We ran ωB97M-V/SMD//B3LYP-D4 with no outer waters on aqueous [In(C6H4NO2)(H2O)4]²⁺ (octahedral, singlet, ligand bound by 1 carboxyl O and 1 ring N; ligand, in any protonation state: picolinate) and found that its WBI(In–O_carboxyl) is 0.38, its ligand ring N–In Wiberg bond order is 0.38, its smallest Wiberg bond order among the In–OH2 bonds is 0.30 and its greatest In–O_w Wiberg index among the water ligands is 0.32.